Relaxed structures from a DFT study of randomly placed S atoms on W sites in W (Im-3m); 3.0 per 100 lattice sites

They can include metastable forms, forms that only their symmetry keeps from distorting, and reference structures, such as a clean host or a free molecule. Many lattices were held, and may come from another functional. Learned potentials proposed many of the starting structures, and made any amorphous part.

A periodic cell (6 S and 194 W atoms), relaxed in PBEsol with the lattice free:
200
Lattice="-3.1372 -6.2801 -12.5658 3.1359 -12.5586 6.2825 -14.1332 -1.5725 4.7173" pbc="T T T"
W -4.702 -7.856 -10.996
W -6.275 -9.428 -9.421
W -3.141 -9.419 -9.426
W -6.279 -6.278 -9.416
W -3.132 -6.28 -9.433
W -1.576 -14.13 -7.857
W -1.562 -10.986 -7.863
W -14.115 -7.857 -7.867
W -1.573 -7.843 -7.853
W -4.709 -4.71 -7.854
W -7.842 -10.987 -7.845
W -4.718 -10.991 -7.85
W -10.996 -7.874 -7.819
W -7.848 -7.854 -7.849
W -4.719 -7.858 -7.846
W -0.01 -18.831 -6.282
W -6.277 -15.711 -6.288
W -3.145 -15.701 -6.282
W -12.58 -12.556 -6.295
W -6.282 -12.566 -6.27
W -3.128 -12.563 -6.287
W -9.433 -12.548 -6.285
W -15.691 -9.428 -6.292
W -12.561 -9.427 -6.259
W -9.426 -9.423 -6.272
W -6.283 -9.418 -6.273
W -3.129 -9.418 -6.284
W -12.555 -6.351 -6.284
W -9.441 -6.278 -6.298
W -6.285 -6.267 -6.28
W -3.142 -6.279 -6.284
W -4.723 -17.271 -4.709
W -1.573 -17.27 -4.714
W -7.872 -17.226 -4.711
W -7.848 -14.158 -4.737
W -14.127 -14.129 -4.703
W -10.994 -14.115 -4.731
W -4.718 -14.122 -4.717
W -1.57 -14.131 -4.712
W -14.131 -10.988 -4.708
W -11.021 -10.998 -4.718
W -4.678 -10.986 -4.736
W -1.57 -10.984 -4.716
W -14.136 -7.855 -4.705
W -10.974 -7.863 -4.701
W -7.852 -7.811 -4.732
W -4.716 -7.85 -4.717
W -1.565 -7.845 -4.709
W -7.848 -4.709 -4.711
W -4.709 -4.709 -4.71
W -1.562 -4.708 -4.713
S -7.873 -10.994 -4.339
W -6.305 -18.84 -3.15
W -9.427 -15.667 -3.164
W -6.309 -12.556 -3.151
W -6.296 -9.431 -3.167
W -9.396 -18.795 -3.148
W -12.552 -15.697 -3.142
W -6.282 -15.689 -3.132
W -3.146 -15.694 -3.144
W -0.002 -15.7 -3.142
W -12.547 -12.575 -3.123
W -9.406 -12.55 -3.142
W -3.143 -12.56 -3.14
W -0.014 -12.553 -3.143
W -12.559 -9.425 -3.14
W -9.402 -9.431 -3.143
W -3.137 -9.41 -3.136
W -15.702 -6.277 -3.145
W -12.56 -6.277 -3.144
W -9.427 -6.276 -3.148
W -6.284 -6.279 -3.126
W -3.153 -6.286 -3.144
W -6.275 -3.147 -3.139
W -3.148 -3.135 -3.142
W -14.126 -17.275 -1.575
W -10.968 -17.265 -1.57
W -4.72 -17.271 -1.578
W -7.872 -17.244 -1.561
W -14.135 -14.129 -1.57
W -10.981 -14.144 -1.571
W -7.838 -14.119 -1.564
W -4.706 -14.119 -1.571
W -1.577 -14.126 -1.568
W -14.125 -10.991 -1.567
W -10.984 -10.983 -1.57
W -4.735 -10.99 -1.614
W -1.574 -10.987 -1.566
W -14.129 -7.852 -1.573
W -7.843 -7.86 -1.558
W -4.718 -7.859 -1.568
W -10.982 -7.846 -1.581
W -1.572 -7.847 -1.568
W -14.13 -4.713 -1.571
W -10.976 -4.698 -1.564
W -7.859 -4.71 -1.57
W -4.719 -4.704 -1.562
W -1.63 -4.71 -1.57
W -1.559 -1.573 -1.571
W -7.838 -10.985 -1.501
W -12.552 -18.841 -0.002
S -9.449 -16.046 -0.007
W -12.595 -15.684 0.006
W -6.261 -15.694 -0.004
W -3.139 -15.697 -0.002
W 0.004 -15.696 0.001
W -12.553 -12.565 0.001
W -9.425 -12.564 0.008
W -6.274 -12.566 0.016
W 0.006 -12.558 -0.007
W -3.156 -12.538 0.013
W -12.558 -9.411 0.005
W -9.437 -9.413 0.016
W -6.273 -9.407 0.014
W -3.158 -9.428 0.011
W -0.003 -9.412 -0.004
W -12.54 -6.275 -0.031
W -9.424 -6.289 0.011
W -6.297 -6.255 0.011
W -3.149 -6.281 0.005
W 0.011 -6.266 -0.015
W 0.018 -3.158 -0.019
W -9.41 -3.147 -0.023
W -6.303 -3.122 0.008
W -3.141 -3.141 0.004
W -10.976 -17.263 1.553
W -7.87 -17.256 1.561
W -4.724 -14.158 1.571
W -10.994 -14.142 1.571
W -7.847 -14.131 1.573
W -1.577 -14.122 1.568
W 1.57 -14.131 1.575
W -14.135 -10.995 1.565
W -10.982 -10.994 1.57
W -7.856 -10.981 1.584
S -4.389 -10.981 1.554
W -1.519 -10.983 1.573
W -7.841 -7.86 1.577
W -14.122 -7.84 1.587
W -11.012 -7.848 1.57
W -4.733 -7.808 1.575
W -1.578 -7.848 1.571
W -14.117 -4.732 1.583
W -10.993 -4.711 1.574
W -7.88 -4.733 1.579
W -4.711 -4.709 1.58
W -1.562 -4.709 1.563
S -7.495 -1.585 1.61
W -4.66 -1.577 1.575
W -12.558 -15.7 3.144
W -6.295 -15.711 3.134
W -12.552 -12.57 3.132
W -9.422 -12.568 3.143
W -6.291 -12.566 3.119
W -0.001 -12.563 3.148
W -3.157 -12.544 3.133
W -12.549 -9.465 3.144
W -9.436 -9.408 3.142
W -3.162 -9.431 3.131
W 0.005 -9.415 3.141
S -12.885 -6.324 3.139
W -9.401 -6.313 3.143
W -6.296 -6.262 3.147
W -3.141 -6.276 3.143
W -0.009 -6.281 3.14
S -9.804 -3.169 3.1
W -12.591 -3.09 3.135
W -6.272 -3.137 3.143
W -9.419 -15.674 3.18
W -6.274 -9.419 3.152
W -10.99 -14.13 4.726
W -7.839 -14.11 4.717
W -4.735 -14.121 4.666
W -1.589 -14.122 4.714
W -10.987 -11.001 4.711
W -7.841 -10.994 4.716
W -1.584 -10.989 4.712
W 1.566 -10.985 4.709
W -7.829 -7.86 4.713
W -11.004 -7.844 4.71
W -4.718 -7.837 4.708
W -1.589 -7.842 4.716
W -10.962 -4.676 4.683
W -7.853 -4.703 4.719
W -4.734 -10.993 4.753
W -9.429 -15.703 6.292
W -12.565 -12.561 6.284
W -9.422 -12.55 6.285
W -6.27 -12.566 6.298
W -3.18 -12.592 6.325
W -0.005 -12.555 6.279
W -12.56 -9.41 6.277
W -9.431 -9.414 6.27
W -6.297 -9.411 6.289
W -12.547 -6.275 6.314
W -11.002 -14.122 7.848
W -7.851 -14.116 7.846
W -10.989 -10.983 7.852
W -7.856 -10.989 7.852
W -9.424 -12.56 9.427

A periodic cell (6 S and 194 W atoms), relaxed in PBEsol with the lattice free:
200
Lattice="0.0041 -6.2738 -12.5561 -12.5613 -6.2708 3.1417 -6.2898 12.5604 -6.2823" pbc="T T T"
W -7.853 4.721 -17.262
W -15.709 0.016 -15.693
W -3.15 -0.007 -15.682
W -12.567 3.146 -15.7
W -6.282 3.109 -15.727
W -9.416 3.153 -15.7
S -6.27 6.279 -15.376
W -17.263 -1.57 -14.132
W -14.116 -1.573 -14.141
W -11.002 -1.564 -14.14
W -7.877 -1.573 -14.131
S -4.712 -1.212 -14.149
W -17.28 1.58 -14.118
W -14.119 1.581 -14.131
W -10.986 1.574 -14.132
W -7.849 1.565 -14.128
W -4.704 1.628 -14.127
W -11.001 4.718 -14.126
W -7.842 4.732 -14.147
W -4.726 4.732 -14.14
W -9.416 -6.259 -12.557
W -6.288 -6.262 -12.556
W -3.136 -6.272 -12.554
W -15.707 -3.114 -12.555
W -9.411 -3.128 -12.587
W -15.66 0.004 -12.583
W -12.562 0.005 -12.553
W -9.424 0.009 -12.55
W -6.278 -0.02 -12.56
W -3.159 -0.004 -12.57
W -15.712 3.139 -12.56
W -12.559 3.15 -12.557
W -9.422 3.158 -12.577
W -6.283 3.155 -12.58
W -9.423 6.285 -12.567
W -12.55 -3.128 -12.543
W -6.281 -3.117 -12.544
W -3.124 -3.134 -12.548
W -6.283 6.284 -12.501
W -14.091 -7.854 -10.981
W -10.994 -7.84 -10.991
W -7.844 -7.849 -10.991
W -4.718 -7.842 -10.986
W -14.139 -4.708 -10.995
W -10.97 -4.681 -10.977
W -7.847 -4.689 -11.004
W -4.714 -4.688 -10.998
W -1.584 -4.686 -10.994
W -14.131 -1.559 -10.99
W -10.968 -1.56 -10.965
W -4.71 -1.581 -10.957
W -1.579 -1.555 -11.001
W -7.863 -1.545 -10.982
W -17.293 1.568 -11.008
W -14.131 1.578 -10.986
W -10.99 1.58 -10.996
W -7.848 1.606 -11.042
W -4.723 1.571 -10.989
W -14.134 4.717 -10.995
W -10.984 4.71 -10.977
W -7.851 4.707 -10.986
W -4.713 4.702 -10.967
W -7.864 7.857 -10.988
W -9.433 3.131 -9.462
W -12.547 -9.416 -9.408
W -9.425 -9.422 -9.406
W -12.551 -6.256 -9.423
W -9.396 -6.309 -9.419
W -6.277 -6.261 -9.423
W -3.171 -6.269 -9.443
W -15.702 -3.117 -9.414
W -12.62 -3.121 -9.419
S -9.766 -3.108 -9.427
W -6.284 -3.138 -9.413
W -3.139 -3.139 -9.41
W -15.703 0.01 -9.431
W -12.534 0.019 -9.404
W -6.321 0.029 -9.379
W -3.141 0.006 -9.421
W -9.376 0.097 -9.39
W -18.846 3.144 -9.427
W -15.717 3.149 -9.438
W -6.288 3.127 -9.423
W -12.575 3.153 -9.42
W -12.562 6.282 -9.419
W -9.424 6.29 -9.417
W -6.29 6.278 -9.417
W -6.299 9.423 -9.426
W -10.976 -4.676 -7.865
W -1.554 -4.718 -7.865
W -10.972 -1.568 -7.866
W -7.889 -1.649 -7.862
W -4.718 -1.562 -7.854
W -14.152 1.588 -7.889
W -4.672 1.587 -7.855
W -7.869 4.721 -7.852
W -4.713 4.719 -7.855
W -11.001 7.854 -7.857
W -7.849 7.861 -7.854
W -4.749 7.875 -7.852
W -7.846 -7.853 -7.845
W -10.987 -7.825 -7.847
W -14.141 -4.703 -7.848
W -7.85 -4.706 -7.844
W -4.706 -4.703 -7.846
W -1.574 -1.564 -7.847
W -14.138 -1.546 -7.844
S -7.779 1.238 -7.794
W -17.268 1.582 -7.84
W -11.046 1.609 -7.835
W -17.27 4.709 -7.842
W -14.138 4.714 -7.847
W -11.001 4.691 -7.827
W -12.564 -9.367 -6.298
W -12.563 -6.266 -6.286
W -9.418 -6.267 -6.283
W -6.289 -6.263 -6.287
W -15.695 -3.132 -6.291
W -12.547 -3.13 -6.288
W -6.277 -3.134 -6.28
W -3.135 -3.137 -6.281
W -15.689 0.023 -6.264
W -12.565 0.022 -6.261
W -9.405 -0.019 -6.303
W -6.299 -0.007 -6.296
W -3.147 0 -6.274
W -15.71 3.149 -6.288
W -12.638 3.099 -6.265
W -6.262 3.103 -6.305
W -3.139 3.141 -6.285
S -9.473 3.472 -6.263
W -15.707 6.291 -6.281
W -12.563 6.276 -6.282
W -9.419 6.336 -6.286
W -6.293 6.28 -6.285
W -9.416 9.437 -6.273
W -6.294 9.429 -6.275
W -9.406 -3.146 -6.236
W -4.728 4.686 -4.769
W -10.987 -7.834 -4.705
W -14.131 -4.699 -4.706
W -10.993 -4.701 -4.706
W -7.846 -4.706 -4.694
W -4.707 -4.707 -4.712
W -14.128 -1.61 -4.716
W -7.851 -1.561 -4.705
W -4.714 -1.566 -4.71
W -1.568 -1.563 -4.711
W -10.993 -1.549 -4.713
S -14.065 1.251 -4.694
W -10.902 1.625 -4.749
W -7.845 1.601 -4.656
W -4.713 1.587 -4.708
W -1.586 1.586 -4.696
W -17.269 4.714 -4.715
W -14.139 4.72 -4.704
W -10.979 4.673 -4.741
W -7.866 4.693 -4.721
W -14.14 7.845 -4.708
W -7.853 7.841 -4.708
W -4.705 7.825 -4.722
W -10.995 7.855 -4.71
W -15.684 0.029 -3.162
W -12.563 0.03 -3.166
W -12.563 3.122 -3.161
W -9.428 6.276 -3.15
W -12.566 -6.268 -3.141
W -9.416 -6.278 -3.134
W -12.563 -3.128 -3.132
W -9.425 -3.131 -3.138
W -6.28 -3.133 -3.139
W -3.142 -3.132 -3.14
W -9.425 0.009 -3.139
W -6.287 0.01 -3.149
W -3.149 0.004 -3.142
W -9.418 3.134 -3.096
W -15.722 3.155 -3.121
W -6.281 3.158 -3.136
W -3.149 3.161 -3.137
W -12.562 6.285 -3.143
W -6.271 6.266 -3.133
W -10.997 -4.703 -1.572
W -7.848 -4.702 -1.568
W -14.148 -1.551 -1.569
W -10.987 -1.557 -1.578
W -7.854 -1.561 -1.572
W -4.704 -1.563 -1.565
W -1.568 -1.564 -1.574
W -11.008 1.571 -1.576
W -7.836 1.577 -1.574
W -4.715 1.576 -1.566
W -1.581 1.579 -1.578
W -14.139 1.598 -1.533
W -12.563 -6.27 0.011
W -12.554 -3.127 -0.006
W -9.418 -3.134 0.003
W -6.274 -3.135 -0.004
W -12.556 0.009 -0.005
W -0.003 0.001 -0.006
W -10.991 -4.702 1.565

A periodic cell (6 S and 194 W atoms), relaxed in PBEsol with the lattice free:
200
Lattice="-0.0065 12.561 6.2849 0.0001 6.2724 -12.5535 -15.7018 0.0065 0.0034" pbc="T T T"
W -14.135 7.847 -10.99
W -10.99 7.839 -10.984
W -7.848 7.833 -10.986
W -4.72 7.844 -10.985
W -1.563 7.85 -10.988
W -12.551 6.268 -9.406
W -9.42 6.267 -9.407
W -6.288 6.251 -9.399
W -3.147 6.326 -9.42
W -0.004 6.268 -9.418
W -12.568 9.417 -9.412
W -9.419 9.413 -9.407
W -6.277 9.409 -9.414
W -3.14 9.408 -9.411
W -0.001 9.412 -9.415
W -4.685 4.697 -7.863
W -1.59 4.682 -7.868
W -14.145 11.002 -7.855
W -4.697 10.994 -7.865
W -4.707 14.122 -7.862
W -14.146 4.708 -7.843
W -10.991 4.699 -7.848
W -7.866 4.668 -7.826
W -14.131 7.848 -7.843
W -10.992 7.849 -7.844
W -7.847 7.839 -7.842
W -4.719 7.847 -7.834
W -1.57 7.844 -7.841
W -10.993 10.983 -7.836
W -7.849 10.981 -7.841
W -1.577 10.996 -7.849
W -14.139 14.136 -7.848
W -10.99 14.129 -7.844
W -7.855 14.132 -7.835
W -1.573 14.106 -7.814
W -6.218 3.14 -6.279
W -12.589 3.17 -6.278
W -6.276 6.248 -6.267
W -12.562 6.276 -6.276
W -9.422 6.285 -6.27
W -3.137 6.26 -6.28
W -0.018 6.262 -6.274
W -12.564 9.421 -6.271
W -9.413 9.418 -6.263
W -6.281 9.416 -6.267
W -3.15 9.428 -6.269
W -0.007 9.414 -6.28
W -12.569 12.56 -6.277
W -9.412 12.551 -6.267
W -6.253 12.561 -6.291
W -0.007 12.564 -6.254
W -12.573 15.694 -6.272
W -9.416 15.687 -6.265
W -6.27 15.685 -6.264
W -3.153 15.665 -6.298
W -0.008 15.7 -6.273
W -3.152 12.557 -6.249
W -14.136 4.717 -4.706
W -11.002 4.714 -4.695
W -7.861 4.697 -4.716
W -4.701 4.702 -4.692
W -1.568 4.703 -4.698
W -14.137 7.847 -4.704
W -7.85 7.845 -4.704
W -4.715 7.836 -4.717
W -10.993 7.861 -4.706
W -1.573 7.86 -4.707
W -14.138 10.994 -4.703
W -11.002 10.987 -4.701
W -7.835 11.003 -4.682
W -4.714 10.97 -4.716
W -1.565 10.981 -4.706
W -14.121 14.129 -4.698
W -11.004 14.128 -4.708
W -7.845 14.103 -4.682
W -4.719 14.132 -4.687
W -1.563 14.132 -4.708
W -14.136 17.272 -4.704
W -10.999 17.266 -4.712
W -7.853 17.264 -4.712
W -4.702 17.262 -4.692
W -1.591 17.252 -4.689
W -15.666 3.14 -3.158
W -6.328 3.135 -3.172
W -6.283 6.257 -3.154
W -3.146 6.309 -3.17
W -0.005 6.268 -3.154
W -9.424 15.706 -3.179
W -12.561 3.142 -3.142
W -9.42 3.16 -3.108
W -12.555 6.277 -3.143
W -9.427 6.276 -3.141
W -15.696 9.425 -3.131
W -12.571 9.416 -3.137
W -9.413 9.425 -3.138
W -6.264 9.378 -3.135
W -3.154 9.434 -3.139
W -12.566 12.558 -3.134
W -9.486 12.554 -3.134
W -3.142 12.554 -3.141
W -0.018 12.554 -3.123
W -15.676 15.679 -3.138
W -12.561 15.7 -3.125
W -6.304 15.712 -3.135
S -3.142 16.015 -3.123
S -6.621 12.606 -3.045
S -3.143 3.185 -2.746
W -14.125 1.574 -1.576
W -10.994 1.571 -1.581
W -7.85 1.564 -1.575
W -4.703 1.583 -1.586
W -1.579 1.581 -1.588
W -14.142 4.73 -1.557
W -10.999 4.713 -1.558
W -7.848 4.716 -1.561
W -4.699 4.712 -1.572
W -1.581 4.707 -1.575
W -4.71 7.837 -1.561
W -1.572 7.834 -1.603
W -10.989 7.856 -1.566
W -7.865 7.857 -1.561
W -14.134 10.995 -1.559
W -11.008 10.973 -1.562
W -7.838 11.011 -1.578
W -4.719 10.984 -1.568
W -1.576 10.977 -1.567
W -14.118 14.117 -1.551
W -4.736 14.12 -1.593
W -1.573 14.139 -1.572
W -14.132 7.863 -1.547
W -10.973 14.14 -1.539
W -7.876 14.1 -1.545
S -9.323 15.379 -0.095
W -12.571 0.009 0.002
W -9.408 0.003 0.002
W -12.565 3.145 0.005
W -9.42 3.136 -0.001
W -6.274 3.139 -0.005
W -3.142 3.136 0.048
W -0.002 3.133 -0.009
W -12.559 6.274 -0.004
W -9.417 6.272 0.003
W -6.29 6.282 -0.005
W -3.139 6.289 -0.006
W -0.002 6.292 -0.002
W -12.566 9.423 0.007
W -9.415 9.418 0.005
W -6.272 9.432 -0.009
W -3.143 9.412 0.002
W -0.033 9.41 0.01
W -9.441 12.467 0.034
W -12.569 12.571 0.017
W -6.243 12.583 0.048
W -3.156 12.573 -0.013
W -0.03 12.583 0
W -3.154 15.657 0.042
W -0.017 15.692 0.002
W -7.891 14.138 1.542
W -10.969 14.207 1.528
W -14.145 4.721 1.568
W -10.992 4.708 1.576
W -7.85 4.703 1.571
W -4.708 4.72 1.571
W -1.568 4.713 1.571
W -14.093 7.846 1.574
W -10.993 7.824 1.55
W -4.745 7.833 1.567
W -7.852 7.86 1.573
S -1.551 8.159 1.561
W -14.174 10.992 1.551
W -7.817 10.982 1.561
W -4.711 10.974 1.578
W -1.579 11.039 1.565
W -14.119 14.127 1.571
W -4.708 14.127 1.601
W -1.575 14.126 1.586
S -10.986 11.019 1.934
W -15.7 6.302 3.141
W -12.555 6.283 3.145
W -9.418 6.283 3.145
W -6.294 6.278 3.142
W -3.14 6.292 3.135
W -12.551 9.445 3.131
W -9.434 9.438 3.129
W -6.283 9.419 3.148
W -3.124 9.412 3.124
W -0.02 9.406 3.124
W -3.149 12.531 3.127
W -15.705 12.577 3.148
W -12.543 12.558 3.118
W -9.438 12.562 3.126
W -6.279 12.567 3.141
W -14.139 10.996 4.697
W -7.848 10.992 4.705
W -4.717 10.985 4.714
W -1.57 10.986 4.709
W -10.994 10.998 4.764
W -6.277 12.56 6.28
W -3.144 12.551 6.275
W -0.013 12.558 6.276
